| compound | symmetry | case | functional | remark | result | expt. |
|---|---|---|---|---|---|---|
| Y3ScCu4 | #229 | - | PET-OMAD-S (machine-learned potential) | - | bulk elastic modulus 76 GPa | - |
| 15R-SiC | #160 | aluminum atom occupying a silicon lattice site (site 1 of 5), 1 out of 20 | PBE+D3(BJ) | - | calculated widest band gap in the vicinity of the Fermi level 1.883 eV; calculated HOMO-LUMO gap 0.000 eV | undoped SiC (15R, R3m): band gap 3.0 eV (indirect) |
| hexagonal Na3P | - | (0001) surface plane, 13.2 Å thick film | DFT-PBE | - | ionization energy 2.65 eV | - |
| CsCl-type RbCl | - | (110) surface plane, 8.2 Å thick film | HSE06@PBE | - | ionization energy 6.45 eV | - |
| Rh2CdPb3 | #42 | - | MACE-MPA-0 (machine-learned potential) | - | isotropic shear modulus μ (Hill approximation) 26.61 GPa; Hill-averaged Young's modulus 71.58 GPa | - |
| TiGeSi | F222 | (110) surface, 4.3 Å film | DFT-PBE | - | mean NN distance 2.517 Å; distance between the top and bottom atomic planes of the slab 3.291 Å; minimum nearest-neighbour distance 2.503 Å | - |
| ordered Sn0.2Si0.3Ge0.5 | #44 | - | DFT (LDA) | - | formation energy from the elements 0.05 eV atom⁻¹ | - |
| LiNbF6 | #148 | -2% biaxial strain in the (0001) plane ({111} of the parent cubic lattice) | DFT-PBE | - | calculated widest band gap in the vicinity of the Fermi level 5.506 eV; calculated HOMO-LUMO gap 5.506 eV | - |
| In3PAsSb | #44 | (010) surface plane, 4.4 Å thick film | PW91 | doubtful: it includes the strain energy of another functional's geometry | E_surf 0.35 J/m² | - |
| Ge2SiN4 | #9 | - | SevenNet-0 (machine-learned potential) | - | formation energy from the elements -0.38 eV atom⁻¹ | - |
| NbAlMo | #156 | (11-20) surface plane, 9.0 Å thick film | r2SCAN+SOC | - | calculated band gap Eg 0.00 eV | - |
| ZnSiO3 | #12 | neutral missing silicon atom, 30-atom simulation cell | DFT-PBEsol | doubtful: the moment doesn't fit the electron count, so bands are partly filled on this k-mesh | total spin moment per cell 2.611 μ_B; highest spin moment of any atom 0.451 μ_B | - |
| Al4GeO8 | #12 | (001) surface plane, 7.6 Å thick film | AM05 | - | electron affinity 5.09 eV | - |
| TiCrC2 | #166 | (11-20) surface plane, 7.3 Å thick film | optB86b-vdW | doubtful: it includes the strain energy of another functional's geometry | E_surf 3.22 J/m² | - |
| rock-salt SnP | Fm-3m | Zn substituting for Sn, 1 in 16 | DFT-PBEsol | - | ΔE_sub 0.35 eV | - |
| β-GaSe | - | neutral missing gallium atom, 32-atom supercell, Se-rich conditions | PBE+D3(BJ) | - | formation energy E_f 1.35 eV | - |
| HgZn2Se3 | #44 | - | PET-OMAD-S (machine-learned potential) | - | lowest optical-branch frequency at the BZ center (negative for an imaginary mode) 33.71 cm-1 | - |
| AgCuAl2 | #187 | (11-20) surface plane, 4.3 Å thick film | SevenNet-0 (machine-learned potential) | - | E_surf 0.98 J/m² | - |
| CdSbS2Br | #12 | (010) surface plane, 3.9 Å thick film | DFT-PBEsol | - | E_surf 0.20 J/m² | - |
| InAlN2 | Cm | under +1% of biaxial strain in the (10-10) plane (on the ordered crystal's own axes) | PBE+rVV10L | - | calculated widest band gap in the vicinity of the Fermi level 0.808 eV; calculated HOMO-LUMO gap 0.808 eV | Al0.5In0.5N (alloy, wurtzite, P63mc): optical gap 2.56 eV (film, sputtered on sapphire, degenerate n-type 10^20-10^21 cm-3, Burstein-Moss shifted) |
| ordered In0.5Ga0.5As0.5Sb0.5 | #25 | silicon atom occupying a gallium lattice site, 1 out of 8 | DFT-r2SCAN | - | lattice parameter a 4.352 Å; b-axis length 4.310 Å; c 6.132 Å; ⟨d⟩ from the doped site to its 4 NNs 2.537 Å; change in cell volume per atom 0.222 % | - |
| Hf2RuNi | P4/mmm | (110) surface, 4.5 Å film | PET-OMat-S (machine-learned potential) | - | E_surf 1.62 J/m² | - |
| NaTl | - | (001) film, about 8 Å thick, with Ag for the outermost Na | DFT-PBEsol | - | mean NN distance 2.995 Å; height difference Δz between the highest and lowest atoms 5.873 Å; nearest-neighbour distance from a substitution site to the rest of the slab 2.899 Å | - |
| AgZn2InSe4 | #1 | neutral missing zinc atom (site 1 of 2), 32-atom simulation cell | DFT-PBE | - | average outward breathing displacement of the defect's nearest neighbours -0.103 Å; greatest distance moved by any host atom 0.376 Å | - |